Simulation summary

formula; space group; theory; remark; result
cesium europium tantalum sulfide CsEuTaS4; P2_1/m; r²SCAN+rVV10; -; "average atomic basin volume of cesium from Bader analysis 38.8 Å3; average atomic basin volume of europium from Bader analysis 20.3 Å3; average atomic basin volume of tantalum from Bader analysis 14.2 Å3; average atomic basin volume of sulfur from Bader analysis 33.9 Å3"
NiPt2Zn8 intermetallic; Immm; r²SCAN; -; "imaginary part of the dielectric constant due to interband transitions at 0.5 eV 70; imaginary part of the dielectric constant due to interband transitions at 0.75 eV 51; imaginary part of the dielectric constant due to interband transitions at 1 eV 31; imaginary part of the dielectric constant due to interband transitions at 1.25 eV 24; imaginary part of the dielectric constant due to interband transitions at 1.5 eV 34; imaginary part of the dielectric constant due to interband transitions at 2 eV 18"
niobium telluride NbTe2; P6_3/mmc; r²SCAN+rVV10; -; "abs(m_spin) on Nb (SOC) 0.57 μ_B; net spin moment with SOC 0.80 μB per formula unit"
orthorhombic perovskite AlScO3; -; r²SCAN shifted to the HSE06 gap; -; "photon energy at which the direct absorption coefficient reaches 1 μm⁻¹ 6.90 eV; calculated absorption onset relative to the band gap 0.33 eV; photon energy at which the direct absorption coefficient reaches 10 μm⁻¹ 7.09 eV; direct absorption coefficient at 589 nm 0.00 per μm; ideal PCE at 0.5 μm absorber thickness (direct transitions only) 0.0 %"
Ca2Ag5Zn5; Pmmm; r²SCAN; metallic, and in good metals electrons carry most of the heat; "B/G ratio 2.52; longitudinal elastic wave velocity (vl) 4.08 km s⁻¹; vt 2.08 km s⁻¹; average speed of sound 2.33 km s⁻¹; Debye temperature (ΘD) 261 K; amorphous limit of the lattice thermal conductivity 0.65 W/m·K"
CoP3O9; P212121; r²SCAN+U; -; volume per atom 11.5 Å^3/atom
Sr7Al13 intermetallic; P-3m1; r²SCAN; -; ρλ product along the least favorable axis 54.2 ×10⁻¹⁶ Ω m²
CeSF; P4/nmm; r²SCAN; -; "average atomic basin volume of cerium from Bader analysis 18.0 Å3; average atomic basin volume of sulfur from Bader analysis 25.5 Å3; average atomic basin volume of fluorine from Bader analysis 11.9 Å3"
nickel zinc antimonide Ni12ZnSb3; P4/mmm; r²SCAN; -; net spin moment with SOC 1.08 μB per formula unit
Ir2Ba2As2N; P-1; r²SCAN; -; "imaginary part of the dielectric constant due to interband transitions at 3 eV 8.8; imaginary part of the dielectric constant due to interband transitions at 5 eV 6.2"
VInO4-V; -; r²SCAN+SOC; -; "SOC-induced valence-band spin splitting 0.00 meV; valence-band spin-splitting constant 0.00 eV Å; conduction-band spin splitting Δc 0.00 meV; linear spin-splitting coefficient of the conduction band 0.00 eV Å"
sodium plutonium titanium sulfide Na3PuTi2S6; C2/m; HSE; -; calculated Eg^dir 1.09 eV